When a native silicon interstitial in Si (charge -1, spin 1/2, about C2v symmetry, nucleus: Si with 4 Si at 2.29 to 2.46 Å, part of the defect and with the most spin, mean of 2 alike) is calculated with r2SCAN on HSE06 geometries (remark: probably depends on the cell's size; sensitive to the k-mesh; the isotropic part lacks core polarization), the ²⁹Si a_iso is -26.4 MHz and the ²⁹Si dipolar hyperfine coupling T (A∥ = a_iso + 2T) is -16.8 MHz.